Computed values

Within CCSD(T)//ωB97X-D3(BJ), electron-impact ion-pair formation from gas-phase SbOCl2 giving SbOCl⁺ and Cl⁻ (remark: not checked against measurements) is found to have a reaction threshold energy from thermochemistry at 0 K of 8.13 eV.
Within PBE0-D3(BJ)//ωB97X-D3(BJ), electron-impact ion-pair formation from gas-phase RuF3(NH2) giving RuF2(NH2)⁺ and F⁻ (remark: not checked against measurements; a ground state's spin is unsure) is found to have a reaction threshold energy from thermochemistry at 0 K of 9.08 eV.
Within r2SCAN-D4//ωB97X-D3(BJ), dissociative electron ionisation of an isolated InFBr2 molecule giving neutral InFBr, Br⁺ and 2 outgoing electrons (remark: not checked against measurements) is found to have a reaction threshold energy from thermochemistry at 0 K of 14.92 eV.
the gas-phase dissociative electron attachment e⁻ + C2H5Br → CH3CHBr⁻ + H (parent molecule: bromoethane) was studied in ωB97M-V//ωB97X-D3(BJ) (remark: not checked against measurements), where its reaction threshold energy from thermochemistry at 0 K equals 3.43 eV.
the gas-phase dissociative ionization e⁻ + CrO2HEt → CrO2H⁺ (rearranged) + C2H5 + 2 e⁻ was studied in B2GP-PLYP-D3(BJ)//ωB97X-D3(BJ) (remark: not checked against measurements; the double hybrid and the other functionals disagree; spin-contaminated), where its reaction threshold energy from thermochemistry at 0 K equals 11.26 eV.
Within ωB97M-V//ωB97X-D3(BJ), the gas-phase dissociative electron attachment e⁻ + IrCp(C2Me2) → IrCp⁻ + MeC≡CMe (C2Me2: 2-butyne) (remark: not checked against measurements) is found to have a reaction threshold energy from thermochemistry at 0 K of 3.14 eV.
Within ωB97M-V//ωB97X-D3(BJ), the gas-phase ion-pair formation e⁻ + IrF3(OH) → IrF3⁺ + OH⁻ + e⁻ (remark: not checked against measurements; includes a large, rough spin-orbit shift; a ground state's spin is unsure) is found to have a reaction threshold energy from thermochemistry at 0 K of 12.26 eV.
Within r2SCAN-D4//ωB97X-D3(BJ), the polar dissociation of an isolated AgCl(C2H4) molecule to AgCl⁻ and C2H4⁺ by electron impact (remark: not checked against measurements) is found to have a reaction threshold energy from thermochemistry at 0 K of 9.84 eV.
the gas-phase dissociative ionization e⁻ + ZrCl2(OMe) → ZrCl2 + OCH3⁺ (rearranged) + 2 e⁻ was studied in r2SCAN-D4//ωB97X-D3(BJ) (remark: not checked against measurements), where its reaction threshold energy from thermochemistry at 0 K equals 12.53 eV.
dissociative electron ionisation of an isolated FeH2(CO)4 molecule giving neutral FeH(CO)4, H⁺ and 2 outgoing electrons was studied in ωB97M-V//ωB97X-D3(BJ) (remark: not checked against measurements), where its reaction threshold energy from thermochemistry at 0 K equals 16.21 eV.
Within PBE0-D3(BJ)//ωB97X-D3(BJ), the gas-phase dissociative ionization e⁻ + MoEtCl → MoCl + C2H5⁺ + 2 e⁻ (remark: not checked against measurements) is found to have a reaction threshold energy from thermochemistry at 0 K of 10.62 eV.
dissociative electron ionisation of an isolated C2H5 molecule giving neutral CH3CH, H⁺ and 2 outgoing electrons (parent molecule: ethyl radical) was studied in r2SCAN-D4//ωB97X-D3(BJ) (remark: not checked against measurements; a ground state's spin is unsure), where its reaction threshold energy from thermochemistry at 0 K equals 18.05 eV.
the gas-phase dissociative electron attachment e⁻ + CuF(dmap) → CuF + dmap⁻ (dmap: 1-dimethylamino-2-propoxo) was studied in ωB97M-V//ωB97X-D3(BJ) (remark: not checked against measurements), where its reaction threshold energy from thermochemistry at 0 K equals 1.60 eV.
the gas-phase dissociative ionization e⁻ + MoEtCl4 → MoEtCl3⁺ (rearranged) + Cl + 2 e⁻ was studied in ωB97M-V//ωB97X-D3(BJ) (remark: not checked against measurements), where its reaction threshold energy from thermochemistry at 0 K equals 10.29 eV.
Within ωB97M-V//ωB97X-D3(BJ), the electron-attachment-induced fragmentation of vapor-phase TaH2F into TaHF⁻ and neutral H (remark: not checked against measurements) is found to have a reaction threshold energy from thermochemistry at 0 K of 2.18 eV.
Within CCSD(T)//ωB97X-D3(BJ), the gas-phase dissociative ionization e⁻ + toluene → CH2Ph + H⁺ + 2 e⁻ is found to have a reaction threshold energy from thermochemistry at 0 K of 17.45 eV.
the gas-phase ion-pair formation e⁻ + GaH2(NH2) → GaH(NH2)⁺ + H⁻ + e⁻ was studied in CCSD(T)//ωB97X-D3(BJ) (remark: not checked against measurements), where its reaction threshold energy from thermochemistry at 0 K equals 9.60 eV.
the reaction W(CO)2(PH3)(g) + e⁻ → W(CO)(PH3)⁺(g) + CO(g) + 2e⁻ was studied in PBE0-D3(BJ)//ωB97X-D3(BJ) (remark: not checked against measurements), where its reaction threshold energy from thermochemistry at 0 K equals 9.28 eV.
Within PBE0-D3(BJ)//ωB97X-D3(BJ), the gas-phase dissociative electron attachment e⁻ + GaMe2(dmae) → GaMe(dmae) + CH3⁻ (dmae: 2-dimethylaminoethoxo) (remark: not checked against measurements) is found to have a reaction threshold energy from thermochemistry at 0 K of 3.26 eV.
the gas-phase dissociative ionization e⁻ + GeMeF3 → GeF3 + CH3⁺ + 2 e⁻ was studied in r2SCAN-D4//ωB97X-D3(BJ) (remark: not checked against measurements), where its reaction threshold energy from thermochemistry at 0 K equals 13.55 eV.
the gas-phase dissociative ionization e⁻ + Ti(SMe)4 → Ti(SMe)3⁺ + SMe + 2 e⁻ was studied in ωB97M-V//ωB97X-D3(BJ) (remark: not checked against measurements), where its reaction threshold energy from thermochemistry at 0 K equals 9.88 eV.
the gas-phase dissociative electron attachment e⁻ + SeMe(SiH3) → SeMe + SiH3⁻ was studied in r2SCAN-D4//ωB97X-D3(BJ) (remark: not checked against measurements), where its reaction threshold energy from thermochemistry at 0 K equals 1.72 eV.
Within ωB97M-V//ωB97X-D3(BJ), the gas-phase dissociative electron attachment e⁻ + TiCp(NH2)2 → TiCp(NH2) + NH2⁻ (remark: not checked against measurements) is found to have a reaction threshold energy from thermochemistry at 0 K of 3.19 eV.
Within ωB97M-V//ωB97X-D3(BJ), the gas-phase dissociative ionization e⁻ + SO → S⁺ + O + 2 e⁻ (remark: not checked against measurements) is found to have a reaction threshold energy from thermochemistry at 0 K of 15.79 eV.